First-principles data

At the DFT-HSE06 level, HgMgCd₄Se₅Te (Cm) shows a mean distance between the mercury site and the 4 closest atoms of 2.711 angstrom.
According to DFT-r2SCAN, Hg₄SSe₃ (Cm) has a mean distance between the mercury site and the 4 closest atoms of 2.651 angstrom.
At the DFT-r2SCAN level, Hg₃SSeTe (Cm) shows a mean distance between the mercury site and the 4 closest atoms of 2.700 angstrom.